Compound & Symmetry & Method & Computed band gap [eV] \\
\hline
PbCd$_2$HfO$_6$ & R3, #146 & DFT-HSE06 & 2.8 \\